crystal, case, functional, remark, new O–La bond length in the product [Å]
LaF₃ surface with (0001) orientation, "ligand transfer F* + B(OCH3)3 → OCH3* + BF(OCH3)2, which hands OCH3 to a top La atom (originally bonded to 9 F), simulation cell with a 1.33 nm² cross-section parallel to the surface", r2SCAN+rVV10, other bonds change too, 2.60